First-principles data

the WP (110) surface in #109 (3.4 Å film) was studied in PBEsol, where its surface energy σ equals 2.24 J/m^2.
Within MACE-MPA-0 (machine-learned potential), the TiNbCN (11-20) surface in #160 (7.7 Å film) is found to have a surface energy σ of 2.50 J/m^2.
the fluorite-type CoSi$_{2}$ (110) surface (5.6 Å film) was studied in LDA (remark: doubtful: it includes the strain energy of another functional's geometry), where its surface energy σ equals 2.07 J/m^2.
the scheelite-type YAsO$_{4}$ (001) surface in #88 (11.1 Å film) was studied in vdW-DF (remark: doubtful: it includes the strain energy of another functional's geometry), where its surface energy σ equals 0.86 J/m^2.
Within LDA, the (110) surface of YScInN3 in I4mm (9.4 Å film) (remark: doubtful: it includes the strain energy of another functional's geometry) is found to have a surface energy σ of 1.15 J/m^2.
Within PBE, the Ti$_{3}$Co$_{2}$NiSi$_{3}$ (110) surface in #38 (6.9 Å film) (remark: doubtful: it includes the strain energy of another functional's geometry) is found to have a surface energy σ of 2.57 J/m^2.
Within PBE, the CdAs$_{2}$O$_{6}$ (11-20) surface in #162 (4.9 Å film) (remark: doubtful: it includes the strain energy of another functional's geometry) is found to have a surface energy σ of 0.65 J/m^2.
Within AM05, the bcc Fe (111) surface in #229 (5.6 Å film) (remark: doubtful: it includes the strain energy of another functional's geometry) is found to have a surface energy σ of 3.54 J/m^2. In the lab, Fe (δ, Im-3m) shows a mean surface energy of 2.08 J/m² (at the melting point).